Computed values

HSE06 on r2SCAN geometries run on low-density amorphous InGaZnO4 (4.75 g/cm³), O atom (neighbours Ga at 1.96 Å (which has 5 O), In at 2.07 Å (5 O), In at 2.12 Å (4 O); H at 2.26 Å; 2.26 Å from the defect) at interstitial H (charge 0; as H on metal; nearest metals Zn at 1.8 Å, Zn at 1.8 Å, In at 2.7 Å, Ga at 2.9 Å and In at 3.1 Å) (remark: a learned potential made the glass; the structure isn't a minimum in HSE06; this form is never the stable one in HSE06) finished: net s spin on the atom (in its PAW sphere) = 0.005 electrons, net p spin on the atom (in its PAW sphere) = 0.106 electrons